First-principles data

compound & case & theory & remark & result \\
\hline
H-Si(111) surface & reaction Si2H6(g) + H* → Si2H5* + H2(g) (exchange with a surface group; the molecule's Si atom gives one of its own H atoms to the leaving group, and takes the surface's) at a surface Si atom, A$_{cell}$ = 1.15 nm² & transition-state theory on r²SCAN+rVV10 & not checked against measurements & log10 of the rate of crossing the barrier in s⁻¹ (from the gas at 1 Torr, per free site, 400 °C) -10.1; log10 of the rate of crossing the barrier in s⁻¹ (from the gas at 1 Torr, per free site, 600 °C) -6.6; log10 of the rate of crossing the barrier in s⁻¹ (from the gas at 1 Torr, per free site, 800 °C) -4.4; log10 of the rate of crossing the barrier in s⁻¹ (from the gas at 1 Torr, per free site, 1000 °C) -2.8; log10 of the rate constant of crossing the barrier in s⁻¹ (from the adsorbed state, 400 °C) -1.7 \\
a-SiO$_{2}$ with 4.1 F atoms/nm² & etch step (*O)2SiF2 + CH3F(g) → (*O)SiF3 + *OCH3 (CH3F breaking the Si-O back bond), Si site with initial bond lengths Si-F 1.56, 1.58 Å and Si-O 1.60, 1.61 Å, breaking the 1.61 Å bond, 1.45 nm² cell & transition-state theory on HSE06-D3(BJ)//r²SCAN+rVV10 & r2SCAN+rVV10 missed its lab check on barriers; one patch of a glass that a learned potential made; one site of one small amorphous model; the surface is metastable, as it has a lower form & log10 of the rate of crossing the barrier in s⁻¹ (from the gas at 1 Torr, per free site, 25 °C) -37.7; log10 of the rate of crossing the barrier in s⁻¹ (from the gas at 1 Torr, per free site, 250 °C) -20.7; log10 of the rate of crossing the barrier in s⁻¹ (from the gas at 1 Torr, per free site, 600 °C) -11.4; log10 of the rate constant of crossing the barrier in s⁻¹ (from the adsorbed state, 25 °C) -32.7; log10 of the rate constant of crossing the barrier in s⁻¹ (from the adsorbed state, 250 °C) -14.0; log10 of the rate constant of crossing the barrier in s⁻¹ (from the adsorbed state, 600 °C) -4.0 \\
H-covered Si$_{0.5}$Ge$_{0.5}$(100) surface (2×1, 1 H on each dimer atom) & etch step (*GeH)(*Si)2SiF + HF(g) → (*Si)2SiF2 + *GeH2 (HF breaking the Si-Ge dimer bond), initial d(Si–F) = 1.62 Å, d(Si–Si) = 2.35 and 2.36 Å, d(Si–Ge) = 2.46 Å at the reacting Si, 2.46 Å bond cleaved, 1.22 nm² supercell & transition-state theory on RPBE//r²SCAN+rVV10 & r2SCAN+rVV10 missed its lab check on barriers; one random arrangement of the alloy & log10 of the rate of crossing the barrier in s⁻¹ (from the gas at 1 Torr, per free site, 25 °C) -18.4; log10 of the rate of crossing the barrier in s⁻¹ (from the gas at 1 Torr, per free site, 250 °C) -9.1; log10 of the rate of crossing the barrier in s⁻¹ (from the gas at 1 Torr, per free site, 600 °C) -4.1 \\
Ge(100)-(2×1), with one H on each dimer atom & etch step (*Ge)GeF3 + H2O(g) → *GeH + GeF3(OH)(g) (H2O breaking the last Ge-Ge back bond; once the site has reacted with 2 HF), 1.28 nm² cell & transition-state theory on HSE06-D3(BJ)//r²SCAN+rVV10 & r2SCAN+rVV10 missed its lab check on barriers & log10 of the rate of crossing the barrier in s⁻¹ (from the gas at 1 Torr, per free site, 25 °C) -30.6; log10 of the rate of crossing the barrier in s⁻¹ (from the gas at 1 Torr, per free site, 250 °C) -16.6; log10 of the rate of crossing the barrier in s⁻¹ (from the gas at 1 Torr, per free site, 600 °C) -9.0; log10 of the rate constant of crossing the barrier in s⁻¹ (from the adsorbed state, 25 °C) -25.2; log10 of the rate constant of crossing the barrier in s⁻¹ (from the adsorbed state, 250 °C) -9.6; log10 of the rate constant of crossing the barrier in s⁻¹ (from the adsorbed state, 600 °C) -1.2 \\
otherwise H-covered Si(001) with a (2×1) reconstruction & reaction SiHCl3(g) → SiHCl2* + Cl* (dissociative adsorption; SiHCl2 goes to the C atom and Cl to the Si atom) at the two atoms of one dimer (bare Si and bare C), in-plane supercell area 2.36 nm² & transition-state theory on ωB97M-V//r²SCAN+rVV10 & r2SCAN+rVV10 missed its lab check on barriers & log10 of the rate of crossing the barrier in s⁻¹ (from the gas at 1 Torr, per free site, 400 °C) 2.9; log10 of the rate of crossing the barrier in s⁻¹ (from the gas at 1 Torr, per free site, 600 °C) 2.6; log10 of the rate of crossing the barrier in s⁻¹ (from the gas at 1 Torr, per free site, 800 °C) 2.4; log10 of the rate of crossing the barrier in s⁻¹ (from the gas at 1 Torr, per free site, 1000 °C) 2.4; log10 of the rate constant of crossing the barrier in s⁻¹ (from the adsorbed state, 400 °C) 10.4; log10 of the rate constant of crossing the barrier in s⁻¹ (from the adsorbed state, 600 °C) 10.7 \\
β-Si3N4(0001) with 6.0 NH2 and 6.0 NH per nm² & etch step (*N)2(*NH)Si(NH2) + H2O(g) → (*N)2(*NH)Si(OH) + NH3(g) (H2O replacing NH2), 1.50 nm² cell & transition-state theory on ωB97M-V//r²SCAN+rVV10 with a CCSD(T) cluster correction & r2SCAN+rVV10 missed its lab check on barriers & log10 of the rate of crossing the barrier in s⁻¹ (from the gas at 1 Torr, per free site, 25 °C) -21.8; log10 of the rate of crossing the barrier in s⁻¹ (from the gas at 1 Torr, per free site, 250 °C) -11.7; log10 of the rate of crossing the barrier in s⁻¹ (from the gas at 1 Torr, per free site, 600 °C) -6.3; log10 of the rate constant of crossing the barrier in s⁻¹ (from the adsorbed state, 25 °C) -17.2; log10 of the rate constant of crossing the barrier in s⁻¹ (from the adsorbed state, 250 °C) -4.8; log10 of the rate constant of crossing the barrier in s⁻¹ (from the adsorbed state, 600 °C) 1.7 \\
amorphous HfO$_{2}$ with 6.7 F/nm² & ligand transfer F* + HCOOH → HCOO* + HF, which hands HCOO to a top Hf atom (originally bonded to 5 F and 1 O), 1.19 nm² slab cell & transition-state theory on HSE06-D3(BJ)//r²SCAN+rVV10 & r2SCAN+rVV10 missed its lab check on barriers; a lower path may exist; one patch of a glass that a learned potential made; the barrier may be largely the molecule's release from another site; the products lie above the transition state; the surface is metastable, as it has a lower form & log10 of the rate of crossing the barrier in s⁻¹ (from the gas at 1 Torr, per free site, 350 °C) 2.4; log10 of the rate constant of crossing the barrier in s⁻¹ (from the adsorbed state, 150 °C) -0.9; log10 of the rate constant of crossing the barrier in s⁻¹ (from the adsorbed state, 250 °C) 1.7; log10 of the rate constant of crossing the barrier in s⁻¹ (from the adsorbed state, 350 °C) 3.5 \\